DFT results

* YBiS [#129]: WC (remark: doubtful: it includes the strain energy of another functional's geometry) ΔE_f -1.32 eV/atom
* CaP2O4 [I4/mmm]: DFT (PBEsol) ΔE_f -1.72 eV/atom
* Ta2CrCo [P4/mmm]: PET-OMat-S (machine-learned potential) ΔE_f -0.12 eV/atom
* In2SeS [P-3m1]: DFT-LDA ΔE_f -0.54 eV/atom
* In4Ga3P3As4 [#160]: vdW-DF-cx (remark: doubtful: it includes the strain energy of another functional's geometry) ΔE_f -0.22 eV/atom
* Zn7InN2 [#123]: SOGGA (remark: doubtful: it includes the strain energy of another functional's geometry) ΔE_f 0.24 eV/atom
* FeCo2Ir2ZnGa2 [#74]: DFT (PBEsol) ΔE_f -0.25 eV/atom
* NaLaTi2O6 [#123]: DFT (PBEsol) ΔE_f -3.15 eV/atom
* Cd3HgS3Se [#123]: DFT (PBEsol) ΔE_f -0.39 eV/atom
* BaLaTi2N5 [#123]: DFT (PBEsol) ΔE_f -1.25 eV/atom
* V5MoC4 [#83]: r2SCAN meta-GGA ΔE_f -0.35 eV/atom
* Ti3Mo2Al [#123]: rSCAN (remark: doubtful: it includes the strain energy of another functional's geometry) ΔE_f -0.25 eV/atom
* ordered As2Te1.5S1.5 [#8]: r²SCAN-L (remark: doubtful: it includes the strain energy of another functional's geometry) ΔE_f -0.03 eV/atom
* Hf2Ni3Si4 [#164]: vdW-DF-C09 (remark: doubtful: it includes the strain energy of another functional's geometry) ΔE_f -0.40 eV/atom
* TeSe2 [#4]: r²SCAN+D3(BJ) ΔE_f 0.01 eV/atom
* Cs2HfF6 [#225]: DFT-LDA (remark: doubtful: it includes the strain energy of another functional's geometry) ΔE_f -3.76 eV/atom
* Ru2Mn [#164]: MACE-MPA-0 (machine-learned potential) (remark: not the ground state) ΔE_f 0.20 eV/atom
* Co7Ni2Cu [#156]: SevenNet-l3i5 (machine-learned potential) ΔE_f -0.01 eV/atom
* Sc3PtCu2Al3 [P-62m]: vdW-DF (remark: doubtful: it includes the strain energy of another functional's geometry) ΔE_f -0.68 eV/atom
* Sr4CaCd [P4/mmm]: HSE06 hybrid DFT ΔE_f -0.10 eV/atom
* Y2RePt3Si4 [P-4m2]: DFT-LDA ΔE_f -1.04 eV/atom
* Mn3Ga4 [Immm]: DFT (PBEsol) ΔE_f 0.01 eV/atom
* MgBi2O6 [C2/m]: DFT (PBEsol) ΔE_f -1.18 eV/atom
* CaLaCo2Si4 [Amm2]: HSE06 hybrid DFT ΔE_f -0.48 eV/atom
* AsSeCl [#11]: MACE-MPA-0+D3(BJ) (machine-learned potential) ΔE_f -0.46 eV/atom
* Zn7Al [#225]: r2SCAN meta-GGA ΔE_f 0.04 eV/atom
* Mo5Ru2 [#12]: r2SCAN meta-GGA ΔE_f 0.23 eV/atom
* Zr2S2SeTe [#6]: rVV10 ΔE_f -1.22 eV/atom
* BaYLiSSe2 [Cmcm]: DFT (PBEsol) ΔE_f -1.92 eV/atom
* V4NiGaC2 [#187]: DFT-LDA (remark: doubtful: it includes the strain energy of another functional's geometry) ΔE_f -0.46 eV/atom
* Sc2SnSe [#63]: r2SCAN meta-GGA ΔE_f -1.24 eV/atom
* CdZn3SiO6 [#160]: r2SCAN meta-GGA ΔE_f -1.57 eV/atom